Simulation summary

Task: estimate the DFT-r2SCAN result for Ba<sub>3</sub>Hf<sub>2</sub>O<sub>9</sub>Ti (space group P-3m1).
Answer: average on-site IFC (Ba) 113 N/m, average on-site IFC (Hf) 355 N/m, average on-site IFC (Ti) 279 N/m and average on-site IFC (O) 164 N/m

Task: estimate the DFT-r2SCAN result for NaCu(SO4)F (space group C2/c).
Answer: average on-site IFC (Na) 42 N/m, average on-site IFC (Cu) 226 N/m, average on-site IFC (S) 1195 N/m, average on-site IFC (O) 352 N/m and average on-site IFC (F) 149 N/m

Task: estimate the DFT-r2SCAN result for PbTiO<sub>3</sub> (PTO) (space group P2<sub>1</sub>/m).
Answer: average on-site IFC (Pb) 113 N/m, average on-site IFC (Ti) 459 N/m and average on-site IFC (O) 188 N/m

Task: estimate the r2SCAN+U result for CrO<sub>3</sub>V (space group R3c).
Answer: average on-site IFC (Cr) 337 N/m, average on-site IFC (V) 293 N/m and average on-site IFC (O) 226 N/m